Computed values

Calculations on a surface Ru atom (bonded to 9 Ru, and to C of the adsorbate; level with the adsorbate-free surface's top heavy atom; one of 2 alike) beside reacted W(CO)6 (split into C5O5W (on Ru) and CO (on Ru)) on Ru(0001) (clean surface) (surface concentration Γ = 0.99 nm⁻²) with PBEsol ΔSCF on r2SCAN+rVV10 geometries (remark: its lab check passed, but had no case like this; other products may be lower) yield a Ru 3d5/2 binding energy (referenced to the Fermi level, calibrated to one measured line) of 279.62 eV and a Ru 3d5/2 binding energy shift relative to the substrate peak of -0.37 eV.